We ran r2SCAN on the barium aluminum telluride BaAl₂Te₄ in I422 (remark: doubtful: it includes the strain energy of another functional's geometry) and found that its formation energy per atom is -1.1 eV per atom.
Measurements on LaAlO3 (R-3c) find a formation enthalpy of -1801.6 kJ/mol (perovskite, 298 K). We ran r2SCAN on rhombohedral LaAlO3 in R-3c (remark: doubtful: it includes the strain energy of another functional's geometry) and found that its formation energy per atom is -3.7 eV per atom.
We ran PBEsol on Ta₄C₃N in Fmm2 and found that its formation energy per atom is -0.5 eV per atom.
When GaSbSe₂Te in R3m is calculated with LDA (remark: doubtful: it includes the strain energy of another functional's geometry), the formation energy per atom is -0.2 eV per atom.
We ran PET-MAD-S 1.6 (machine-learned potential) on the hafnium molybdenum silicide HfMoSi in Pnma and found that its formation energy per atom is -0.7 eV per atom.
When In₃ZnSe₃S in Pm3̄m is calculated with LDA, the formation energy per atom is -0.5 eV per atom.
We ran PBEsol on SnGeO₄ in I4₁md (remark: doubtful: it includes the strain energy of another functional's geometry) and found that its formation energy per atom is -1.7 eV per atom.
When the niobium tungsten silicide NbW₂Si₆ in C2/m is calculated with PBE, the formation energy per atom is -0.4 eV per atom.
As measured, GeS (orthorhombic, Pnma) has a formation enthalpy of -69 kJ/mol, or -0.358 eV/atom. We ran PBEsol on germanium monosulfide in R3m and found that its formation energy per atom is -0.3 eV per atom.
When Ge₃Si₁₁C₂ in Cm is calculated with PBEsol, the formation energy per atom is 0.2 eV per atom.
We ran PET-OMAD-S (machine-learned potential) on intermetallic PtCu₆ in C2/m and found that its formation energy per atom is -0.1 eV per atom.
When Mo₃WSeSTe₆ in Pm is calculated with SCAN (remark: doubtful: it includes the strain energy of another functional's geometry), the formation energy per atom is -0.3 eV per atom.